Simulation summary

compound, system, method, remark, core-level C 1s binding-energy shift (relative to the same atom without the defect) [eV]
SiO2/4H-SiC stack with (0001) and (000-1) interfaces (model 4), C atom (bonded to 1 O at 1.40 Å and 3 C at 1.63 to 1.67 Å; bonded to the added O; 0.9 Å into the 4H-SiC from the interface at the Si face (0001) of 4H-SiC) at a regular C-C bond with added O (charge 0; 0.5 Å into the 4H-SiC from the interface at the Si face (0001) of 4H-SiC) in a stack, HSE06 ΔSCF, "atoms' shifts narrowly missed their lab check; one small model of the interface; a bond of the stack has broken; the named bond stays whole, and another breaks", 1.50